Computed values

beta-trisilicon tetranitride, hafnium-for-silicon substitution, N↑ − N↓ equivalent to 0 μB at q = 0 and 1 μB at q = -1 by DFT-r2SCAN (remark: such values missed their lab check) => Franck–Condon relaxation energy in charge state 0 after a vertical transition from charge state -1 1.13 eV, Huang–Rhys factor in charge state 0, starting from the geometry of charge state -1 27, effective mode energy in charge state 0, one-dimensional 0/-1 configuration coordinate 37 meV, Franck–Condon relaxation energy in charge state -1 after a vertical transition from charge state 0 0.85 eV, Huang–Rhys factor in charge state -1, starting from the geometry of charge state 0 21, effective mode energy in charge state -1, one-dimensional 0/-1 configuration coordinate 33 meV
Si (elemental silicon), interstitial titanium atom, N↑ − N↓ equivalent to 3 μB at q = +1 and 2 μB at q = 0 by HISS (remark: this level is far from its measurements; such values missed their lab check) => Franck–Condon relaxation energy in charge state +1 after a vertical transition from charge state 0 0.03 eV, Huang–Rhys factor in charge state +1, starting from the geometry of charge state 0 0.97, effective mode energy in charge state +1, one-dimensional +1/0 configuration coordinate 31 meV, Franck–Condon relaxation energy in charge state 0 after a vertical transition from charge state +1 0.02 eV, Huang–Rhys factor in charge state 0, starting from the geometry of charge state +1 0.79, effective mode energy in charge state 0, one-dimensional +1/0 configuration coordinate 27 meV
GaN (gallium(III) nitride), sodium-for-gallium substitution, N↑ − N↓ equivalent to 1 μB at q = -1 and 0 μB at q = -2 by DFT-HSE06 (remark: such values missed their lab check) => Franck–Condon relaxation energy in charge state -1 after a vertical transition from charge state -2 0.50 eV, Huang–Rhys factor in charge state -1, starting from the geometry of charge state -2 12, effective mode energy in charge state -1, one-dimensional -1/-2 configuration coordinate 35 meV, Franck–Condon relaxation energy in charge state -2 after a vertical transition from charge state -1 0.62 eV, Huang–Rhys factor in charge state -2, starting from the geometry of charge state -1 14, effective mode energy in charge state -2, one-dimensional -1/-2 configuration coordinate 40 meV
InGaZnO₄ (indium gallium zinc oxide) (space group P2/m), vacancy-vacancy pair (V_Ga–V_O), cation-ordered structure, O site coordinated by 2 Ga + 2 Zn (mean distance 1.99 Å), total magnetic moment 2 μB for q = +1 and 1 μB for q = 0 by DFT-r2SCAN (remark: one charge is never the lowest (negative U); such values missed their lab check) => Franck–Condon relaxation energy in charge state +1 after a vertical transition from charge state 0 0.37 eV, Huang–Rhys factor in charge state +1, starting from the geometry of charge state 0 7.8, effective mode energy in charge state +1, one-dimensional +1/0 configuration coordinate 28 meV, Franck–Condon relaxation energy in charge state 0 after a vertical transition from charge state +1 0.41 eV, Huang–Rhys factor in charge state 0, starting from the geometry of charge state +1 8.5, effective mode energy in charge state 0, one-dimensional +1/0 configuration coordinate 31 meV
monoclinic hafnium dioxide (space group P2₁/c), strontium-hydrogen pair (Sr_Hf–Hᵢ), net spin moment: 1 μB for charge +2, 0 μB for charge +1, metastable defect configuration for charge +1 by DFT-HSE06 (remark: from an extrapolated curve; such values missed their lab check) => Franck–Condon relaxation energy in charge state +2 after a vertical transition from charge state +1 1.15 eV, Huang–Rhys factor in charge state +2, starting from the geometry of charge state +1 39
alpha-quartz silicon dioxide, osmium-for-silicon substitution, net spin moment: 2 μB for charge 0, 3 μB for charge -1, metastable defect configuration for charge 0 by DFT-r2SCAN (remark: such values missed their lab check) => Franck–Condon relaxation energy in charge state 0 after a vertical transition from charge state -1 1.31 eV, Huang–Rhys factor in charge state 0, starting from the geometry of charge state -1 42, effective mode energy in charge state 0, one-dimensional 0/-1 configuration coordinate 25 meV, Franck–Condon relaxation energy in charge state -1 after a vertical transition from charge state 0 1.45 eV, Huang–Rhys factor in charge state -1, starting from the geometry of charge state 0 40, effective mode energy in charge state -1, one-dimensional 0/-1 configuration coordinate 30 meV
4H-carborundum (space group P6₃mc), gallium-vacancy pair (Ga_Si–V_C), Si_h–C_k site pair, total magnetization 0 μ_B (q = +1) and 1 μ_B (q = 0) by DFT-r2SCAN (remark: such values missed their lab check) => Franck–Condon relaxation energy in charge state +1 after a vertical transition from charge state 0 0.47 eV, Huang–Rhys factor in charge state +1, starting from the geometry of charge state 0 10, effective mode energy in charge state +1, one-dimensional +1/0 configuration coordinate 41 meV, Franck–Condon relaxation energy in charge state 0 after a vertical transition from charge state +1 0.43 eV, Huang–Rhys factor in charge state 0, starting from the geometry of charge state +1 9.5, effective mode energy in charge state 0, one-dimensional +1/0 configuration coordinate 40 meV